Formula	Symmetry	Theory	Remark	ΔH<sub>mix</sub> relative to SbSe<sub>2</sub> (C2/m) and BiSe<sub>2</sub> (C2/m) [meV atom⁻¹]
BiSbSe<sub>4</sub>	P-1, No. 2	r2SCAN+rVV10	doubtful: it includes the strain energy of another functional's geometry	0.718